First-principles data

Task: estimate the TASK result for a Si vacancy with 2 N in place of 2 C beside it near the interface of nitrided SiO2 on the polar faces of 4H-SiC (3.2 Å into the 4H-SiC from interface 1, the Si face, (0001), of 4H-SiC against nitrided SiO2) (remark: one site in one model; the same calculation in HSE06 missed its lab check).
Answer: transition level above valence band of 4H-SiC (-1/-2) 1.80 eV